First-principles data

When the (001) surface of high-temperature clinoenstatite (MgSiO3) (C2/c) (4.9 Å film) is calculated with HSE06@PBE, the conduction band minimum below the vacuum level is 1.98 eV.

When an ultrathin sheet of AlSe (C2/m) (3 layers) is calculated with rev-vdW-DF2, the conduction band minimum below the vacuum level is 3.78 eV.

When GaSe (phase not stated) is measured, the electron affinity is 3.35 eV. When a sheet of GaSe (P-6m2) (2 layers) is calculated with DFT-LDA, the conduction band minimum below the vacuum level is 4.39 eV.

We ran GGA-PBEsol on a (11-20)-oriented surface of AgAlTe2 (P3m1) (6.6 Å film) and found that its conduction band minimum below the vacuum level is 4.66 eV.

In the lab, TiO2 (rutile, P42/mnm) shows an electron affinity of 4 eV. When a (010)-oriented surface of baddeleyite-type TiO2 (4.9 Å film) is calculated with RPBE, the conduction band minimum below the vacuum level is 3.38 eV.

Measurements on SiO2 (amorphous) find an electron affinity of 0.9 eV (298 K). We ran PBE+D3 on the (001) surface of α-cristobalite SiO2 (P43212) (8.6 Å film) and found that its conduction band minimum below the vacuum level is 4.10 eV.

We ran DFT-LDA on an ultrathin sheet of InGaSSe (R3m) (3 layers) (remark: doubtful) and found that its conduction band minimum below the vacuum level is 5.38 eV.

We ran GGA-PBE on a (11-20)-oriented surface of Cd2Zn3S3Te2 (R3m) (8.4 Å film) and found that its conduction band minimum below the vacuum level is 3.91 eV.